Simulation summary

| formula | symmetry | system | method | remark | ¹⁹F isotropic hyperfine interaction A_iso [MHz] | ¹⁹F dipolar hyperfine coupling T (A∥ = A_iso + 2T) [MHz] |
|---|---|---|---|---|---|---|
| 4H-SiC | P63mc | Cl on C's site next to interstitial F, 4H polytype, charge +1, spin 1/2, on the hexagonal site of C, about C1 symmetry, nucleus: F with 1 Si at 1.75 Å, part of the defect, 2.81 Å from the atom with the most spin | HSE | in a test radical the isotropic part was over 25% off the all-electron value | -1.60 | 1.73 |
| alpha-Al2O3 | R-3c | complex of a Ge substitutional on Al and a F substitutional on O, charge -1, spin 1/2, about C1 symmetry, nucleus: F with 3 Al at 1.80 to 2.02 Å, part of the defect, 2.24 Å from the atom with the most spin | HSE | this charge is never the stable one; in a test radical the isotropic part was over 25% off the all-electron value | -98.5 | 23.8 |